Calculated properties

AlCa$_{2}$CrO$_{5}$ (Ima2) was studied in DFT (r2SCAN), where its shear modulus equals 83 GPa and its Young's modulus equals 210 GPa.

Within DFT (r2SCAN), 2H-S$_{2}$W (ISPIN = 1) is found to have a formation energy of -0.9 eV/atom. Experiment gives S2W (C7, P63/mmc) a formation enthalpy of -259.4 kJ/mol (298.15 K).